[PBEsol ΔSCF on r2SCAN geometries] wurtzite AlN, Al-site Sc adjacent to Al-site Ti (Sc_Al–Ti_Al), charge +1, atom: N with 1 Ti at 1.90 Å, 2 Al at 1.90 Å and 1 Sc at 2.08 Å, 1.9 Å from the defect (remark: such values missed their lab check): N 1s core-level shift relative to the perfect crystal = 0.57 eV